Calculated properties

ferroelectric LiNbO3 (space group R3c), selenium substituting for oxygen by DFT (r2SCAN) → shortest Se–O bond length, q = +4 1.79 angstrom, distance of the Se atom from the lattice site, charge +4 1.63 angstrom, shortest Se–O bond length, q = +2 1.85 angstrom, distance of the Se atom from the lattice site, charge +2 0.66 angstrom, shortest Se–Li bond length, q = 0 2.27 angstrom, distance of the Se atom from the lattice site, charge 0 0.38 angstrom